Compound & Symmetry & System & Method & Remark & Result \\
\hline
HfW3N2 & No. 99 & - & r²SCAN & - & unit cell dimension a 3.105 Å; lattice parameter c 7.822 Å \\
CrRuFeGe & No. 160 & neutral chromium monovacancy (V_Cr), 32-atom cell & TM & doubtful & total magnetization of the cell 0.216 Bohr magnetons; maximum atom-resolved spin moment 1.990 Bohr magnetons \\
WMn2Si & No. 123 & aluminum at the silicon position (Al_Si), 1 in 8 & GGA-PBEsol & - & ΔE_sub 0.4 eV \\
LaInOSe2 & Aem2 & Y substituting for La, 1 in 8 & HSE & - & calculated widest DOS gap near the Fermi level E_F 1.937 eV; calculated ε(lowest unoccupied) − ε(highest occupied) 1.937 eV \\
ZrMoSe4 & Cm & sheet, 1 layer & optPBE-vdW & - & CBM depth below vacuum 5.7 eV \\
Pt6AuCu5 & No. 71 & - & HSE & doubtful: it includes the strain energy of another functional's geometry & E_form -0.1 eV per atom \\
ordered Hg0.25Zn0.75Se0.25Te0.75 & No. 38 & neutral zinc monovacancy (V_Zn) (next to 2 Se and 2 Te), 32-atom cell & r²SCAN & - & mean outward relaxation of the nearest neighbours around the defect 0.015 Å; largest atomic shift in the host crystal 0.153 Å \\
InGa4Al3As8 & Pm & - & r²SCAN & - & unit cell dimension a 7.014 Å; b 4.048 Å; lattice parameter c 13.43 Å \\